Task: estimate the DFT (r2SCAN) result for the (110) surface of RhIrP (space group F-43m).
Answer: surface formation energy 1.9 J/m2

Task: estimate the r²SCAN+rVV10 result for the (401) surface plane of AgGe2Br5 (space group C2/m).
Answer: surface formation energy 0.2 J/m2

Q: What does DFT (r2SCAN) give for ScHS (space group I41md)?
A: The shear modulus of elasticity is 86 GPa and the elastic modulus (E) is 206 GPa.

Q: What does DFT (r2SCAN) give for the (331) surface plane of IrInAs (space group F-43m) (remark: perhaps lowered by a distortion)?
A: The surface formation energy is 0.7 J/m2.

Task: estimate the G0W0 with spin-orbit coupling result for Tl2BaSnTe4 (space group P-421c).
Answer: computed electronic band gap 0.9 eV

Task: estimate the DFT (r2SCAN) result for Rb2Pd3Te4 (space group Fmmm) (temperature: 300).
Answer: c-axis phonon thermal conductivity κph at T = 300 K (Boltzmann transport equation, r²SCAN meta-GGA) 0.24 W/m·K

Task: estimate the r²SCAN0 result for LuYB2O6 (space group C2/m) (remark: without LO-TO splitting).
Answer: maximum zone-center phonon frequency (no LO-TO splitting) 1260 cm-1

Task: estimate the hybrid DFT (HSE06) result for ZnBe3Se4 (space group P-4m2).
Answer: total magnetic moment per atom 0.0 Bohr magnetons per atom

Q: What does DFT (r2SCAN) give for TmBiO3 (space group R-3)?
A: The B0 is 93 GPa.

Task: estimate the Boltzmann equation in PET-MAD, on a structure that the potential relaxed and DFT didn't, with Mg's mass set to 54.9 result for MgAlAsSe (space group Pmm2) (temperature: 300, mass of: Mg, mass: 54.9).
Answer: proportion of lattice thermal conductivity due to intermode tunnelling at 300 K (Boltzmann transport, ML interatomic potential, modified mass for one element) 1.63 %, Γ_4ph/Γ_total of heat-carrying modes (300 K, MLIP-based BTE, modified mass for one element) 10.0 %, mean free path Λ50 at which the normalized cumulative κ_lat reaches 0.5 (BTE with an ML potential, one element's mass modified, T = 300 K) 87.5 nm, phonon BTE thermal conductivity in the a direction at 300 K from an ML potential with a modified mass for one atomic species 17.45 W/m·K, MLIP-based phonon thermal conductivity in the b direction at 300 K from Boltzmann transport theory with one element's mass artificially altered 8.84 W/m·K and lattice thermal conductivity along the c axis at 300 K (BTE, machine-learning potential) with the atomic mass of one element changed 10.64 W/m·K

Q: What does r²SCAN+rVV10 give for hydroxymagnesium bromide (Mg(OH)Br) (space group P63mc)?
A: The B0 is 50 GPa.

Q: What does r²SCAN+D4 give for the (01-13) surface of Y2TaC2 (space group P-3m1)?
A: The workfunction is 3.3 eV.

Task: estimate the DFT (r2SCAN) result for Al3BC (space group Pnma).
Answer: reflectance at a wavelength of 58.4 nm from time-dependent density functional theory 8.8 %, reflectance at a wavelength of 30.4 nm from time-dependent density functional theory 0.38 %, TD-DFT optical penetration depth δp at λ = 58.4 nm 36.4 nm and TD-DFT optical penetration depth δp at λ = 30.4 nm 98.5 nm

Task: estimate the r²SCAN, for the best-conducting or the mean polarisation result for K2GeH2 (space group P-1).
Answer: ħω at interband Im ε = 1 (best-conducting or mean polarization) 3.30 eV and lowest plasmon energy (best-conducting or mean polarization) 1.52 eV

Q: What does HSE06+D3 give for β-indium(II) selenide (space group P63/mmc)?
A: The total magnetic moment per atom is 0.0 Bohr magnetons per atom.

Q: What does the RPA on two polymorphs (on r²SCAN's orbitals) give for LiGe (space group P4/mmm)?
A: The RPA energy relative to the other polymorph is 57 meV per atom.

Q: What does HSEsol give for pyrochlore Y2Ti2O7 (space group Fd-3m)?
A: The total magnetic moment per atom is 0.0 Bohr magnetons per atom.

Task: estimate the DFT (r2SCAN) result for the (100) surface plane of BeCr2S4 (space group Fd-3m).
Answer: ionization potential 5.8 eV

Task: estimate the DFT (PBEsol) result for Ta2Cr4Si5 (space group Ibam).
Answer: pressure coefficient of the highest zone-center phonon frequency 3.43 cm⁻¹ per GPa, mode Grüneisen parameter γi for the highest zone-centre optical mode 1.50, pressure derivative of the highest Raman-active phonon frequency 3.43 cm⁻¹ per GPa, minimum Grüneisen parameter of zone-center modes above 50 cm⁻¹ 1.15, bulk modulus under hydrostatic pressure 233 GPa and maximum zone-center phonon frequency without the nonanalytic correction 533 cm-1

Q: What does DFT (r2SCAN) give for Cs3Ge (space group I-43m)?
A: The heat of formation is 0.0 eV per atom.

Task: estimate the anisotropic Eliashberg theory in PBEsol result for Sc5S4Cl2 (space group P-3m1).
Answer: anisotropic Eliashberg Tc 5.9 K

Q: What does hybrid DFT (HSE06) give for ZnGaAlGeN4 (space group I-4)?
A: The computed smallest direct gap is 3.69 eV, the volumetric mass density is 5.44 g/cm3 and the E_compound − E_competing phases is 11 meV per atom.

Task: estimate the r²SCAN+rVV10 result for Nb5Ni4P4 (space group I4/m).
Answer: B0 233 GPa

Q: What does DFT (PBEsol) give for the (111) surface plane of fluorite-type thulium dihydride?
A: The surface formation energy is 1.0 J/m2.

Task: estimate the r²SCAN+rVV10 result for MgZr2N3 (space group P-3m1).
Answer: shear modulus of elasticity 149 GPa and elastic modulus (E) 362 GPa

Q: What does Boltzmann equation in the hybrid HSE06 give for nickel monoxide (NiO) (space group Fm-3m) (temperature: 300) (remark: without scattering by spins)?
A: The average lattice thermal conductivity at 300 K from the Boltzmann transport equation (HSE06) is 40.22 W/m·K, the lattice thermal conductivity along the least conductive direction at 300 K (BTE, HSE06) is 40.22 W/m·K and the max/min LTC anisotropy at 300 K (DFT-HSE06 + BTE) is 1.00.
In the lab, NiO (Fm-3m) shows a thermal conductivity of 0.37 W/(cm K), or 37 W/(m K) (single crystal, 310 K).

Q: What does r²SCAN+rVV10 give for LuSbS3 (space group Pnma)?
A: The volumetric mass density is 5.36 g/cm3, the E_compound − E_competing phases is 17 meV per atom and the cohesive energy Ec is 4.63 eV per atom.

Q: What does DFT (r2SCAN) give for CaLa(O2)2F (space group P1)?
A: The V/N is 13 Å3/atom.

Q: What does DFT (r2SCAN) give for Ti4ON3 (space group Pm-3m)?
A: The volumetric mass density is 5.44 g/cm3, the E_compound − E_competing phases is 59 meV per atom, the cohesive energy Ec is 6.59 eV per atom and the D(EF) is 0.47 per eV per atom.

Task: estimate the r²SCAN with independent particles and HSE06's gap, at 800 nm result for YIrSeS2 (space group Pnma) (gap: HSE06, wavelength: 800, thickness: 500).
Answer: sub-direct-gap refractive index n(800 nm) 3.63 and birefringence at 800 nm (if below the direct band gap) 0.502

Q: What does DFT (r2SCAN) give for K2IrC2 (space group P-3m1)?
A: The total magnetic moment per atom is 0.0 Bohr magnetons per atom.

Task: estimate the r²SCAN+U result for the (100) surface plane of spinel nickel orthogermanate.
Answer: ionization potential 7.0 eV